First-principles data

interstitial O in a non-crystalline In-Ga-Zn mixed oxide (In:Ga:Zn = 10:1:1 by moles of metal), at a site where it rests at charge 0 as a peroxide ion, with O bonded to In at 2.29 Å, In at 2.37 Å, and O bonded to Zn at 2.07 Å, In at 2.18 Å, In at 2.30 Å, Fermi level at the conduction band minimum, against ½O2; HISS (remark: a learned potential made the glass; not checked against measurements, and a related check on crystals missed; one site in one model); E_form, charge state 0 1.10 eV; E_form, charge state -2 -1.07 eV
substitutional Cl on the O site in amorphous Ga-Zn-O (Ga:Zn = 1:5), at an O site originally bonded to Ga at 1.82 Å, Ga at 1.84 Å, Zn at 1.98 Å, Fermi level at the conduction band minimum, against ½Cl2 and ½O2; HSE06 (relaxed in HSE06) (remark: a learned potential made the glass; not checked against measurements; one site in one model; the ion has left its site, so it's more like an interstitial near a neutral vacancy); E_form, charge state -1 1.88 eV
CCHCH2CHCCH2CH2CO/Ir(111); optB88-vdW//rev-vdW-DF2 (remark: the same calculation in rev-vdW-DF2 missed its lab check); formation energy E_f with respect to gaseous CH4, H2O and H2 6.36 eV
an O vacancy near the interface of amorphous Al2O3 on bixbyite In2O3(001), 0.1 Å into the amorphous Al2O3 from interface 1, at a site bonded to 2 Al + 2 In, Fermi level at the VBM of bixbyite In2O3, against O2 molecules; HISS (remark: one site in one model; includes a wider rearrangement of the stack; not converged with the cell's size; not checked against measurements); E_form(q = +1) 1.36 eV; E_form(q = 0) 4.35 eV
adsorbed SiCl2N(CH3)2 on Si–Ti-terminated C54-TiSi2(131) (lattice constants ordered a < b < c); optB88-vdW//rev-vdW-DF2 (remark: the same calculation in rev-vdW-DF2 missed its lab check; some starts fell apart, so it may be short-lived); E_f vs. CH4(g), NH3(g), SiH4(g), HCl(g) and H2(g) -2.58 eV
CH3C(CH)OH/Cu(111); RPBE//rev-vdW-DF2 (remark: the same calculation in rev-vdW-DF2 missed its lab check); formation energy E_f with respect to gaseous CH4, H2O and H2 4.54 eV
Mo(CH2CHCHCH2)/Mo(110); rev-vdW-DF2 (remark: this method missed its lab check); E_f [reference phases: Mo(s), CH4(g), H2(g)] 2.94 eV
interstitial O in a non-crystalline In-Ga-Zn mixed oxide (In:Ga:Zn = 1:1:2 by moles of metal), at a site where it rests at charge 0 as a peroxide ion, with O bonded to Ga at 2.13 Å, Zn at 2.16 Å, In at 2.22 Å, and O bonded to Ga at 1.91 Å, Zn at 2.10 Å, Zn at 2.11 Å, Fermi level at the conduction band minimum, against ½O2; HISS (remark: a learned potential made the glass; not checked against measurements, and a related check on crystals missed; a single hole may be bound too weakly; one site in one model); E_form, charge state -1 0.05 eV
oxygen vacancy (V_O) close to the interface between amorphous Al2O3 and amorphous InGaZnO4, 3.1 Å into the amorphous Al2O3 from interface 2, at a site bonded to 3 Al, Fermi level at the VBM of amorphous InGaZnO4, against O2 molecules; r2SCAN (remark: one site in one model; not converged with the cell's size; a lower structure may be missing; not checked against measurements); E_form(q = +2) -0.05 eV
interstitial F in a non-crystalline In-Ga-Zn mixed oxide (In:Ga:Zn = 3:1:2 by moles of metal), at a site where it rests at charge -1 as a fluoride ion, with F bonded to Zn at 1.93 Å, Zn at 2.09 Å, Zn at 2.16 Å, Fermi level at the conduction band minimum, against ½F2; HSE06 (relaxed in HSE06) (remark: a learned potential made the glass; not checked against measurements; one site in one model; includes a lasting rearrangement of the glass); E_form, charge state -1 -3.30 eV
CH3C(CH2)(CH3)N adsorbed on Al-terminated Al3Ta(110); optB88-vdW//rev-vdW-DF2 (remark: the same calculation in rev-vdW-DF2 missed its lab check); formation energy E_f with respect to gaseous CH4, NH3 and H2 2.20 eV
CH3C(CH3)OH/Co(0001); rev-vdW-DF2 (remark: this method missed its lab check); formation energy E_f with respect to gaseous CH4, H2O and H2 2.22 eV
Ta(CH2)(CH3)2Cl2 adsorbed on N-terminated ε-TaN(10-11); optB88-vdW//rev-vdW-DF2 (remark: the same calculation in rev-vdW-DF2 missed its lab check); ΔEf [Ta(s), CH4(g), HCl(g), H2(g) reference] -3.16 eV
fluorine substituting for oxygen in amorphous InGaZnO4 with a low density of 5.53 g/cm³, at an O site originally bonded to Ga at 1.86 Å, Zn at 1.96 Å, In at 2.11 Å, Fermi level at the conduction band minimum, against ½F2 and ½O2; DD-PBE0 (remark: a learned potential made the glass; not checked against measurements; one site in one model); E_form, charge state +1 -0.37 eV
self-adatom on bcc W(110), in a larger cell of 126 sites, ideal cut; RPBE (remark: not checked against measurements); formation energy with respect to the bulk 1.23 eV
cyclo[C(CHC)CHCHCHCH] adsorbed on Rh(111); rev-vdW-DF2 (remark: this method missed its lab check); formation energy (reference species: CH4(g), H2(g)) 6.05 eV